crystal	symmetry	theory	result
Ti2MnIr2CoAl2	P-4m2	LDA (VWN)	density of states within about 0.2 eV of the Fermi energy 0.341 states/eV per atom; maximum local spin moment 0.000 μB
Pt2NbSSe5	P3m1	GFN1-xTB (tight binding)	density of states within about 0.2 eV of the Fermi energy 0.949 states/eV per atom
Ta3Ti3C4	P3m1	optPBE-vdW	density of states within about 0.2 eV of the Fermi energy 0.698 states/eV per atom
MoVN2	P-6m2	LDA	density of states within about 0.2 eV of the Fermi energy 0.471 states/eV per atom; mean magnitude of the group velocity on the Fermi surface 4.237 10⁵ m/s